First-principles data

[optB88-vdW//rev-vdW-DF2] reaction Mo((CH3)3CN)2(N(CH3)2)2* → Mo((CH3)3CN)2(N(CH3)2)* + N(CH3)2* on Si-terminated tetragonal MoSi2(112) (remark: the same calculation in rev-vdW-DF2 missed its lab check; the saddle has no imaginary mode on a rigid slab; the barrier may be too low, as DFT didn't follow the whole path): E_a from the adsorbed reactant = 0.30 eV, transition-state energy relative to the gas-phase reactant = -2.95 eV
[transition-state theory on RPBE//r2SCAN+rVV10] low-cristobalite SiO2(101) with 4.9 single silanol groups per square nanometre, reaction O-AlMe(OiPr)* + NH3 → O-Al(NH2)(OiPr)* + CH4 (co-reactant's ligand exchange; following O-H* + AlMe2(OiPr) → O-AlMe(OiPr)* + CH4; the grafted Al is bonded to one O and one OH of the surface), 1.63 nm² supercell (remark: r2SCAN+rVV10 missed its lab check on barriers): log rate (base 10, s⁻¹ per free site) with the gas at 1 Torr as the initial state, at 100 °C = -10.5, log rate (base 10, s⁻¹ per free site) with the gas at 1 Torr as the initial state, at 200 °C = -7.8, log rate (base 10, s⁻¹ per free site) with the gas at 1 Torr as the initial state, at 300 °C = -5.9, log rate (base 10, s⁻¹ per free site) with the gas at 1 Torr as the initial state, at 400 °C = -4.6, lg(k/s⁻¹), adsorbed state → TS, at 100 °C = -8.0, lg(k/s⁻¹), adsorbed state → TS, at 200 °C = -3.6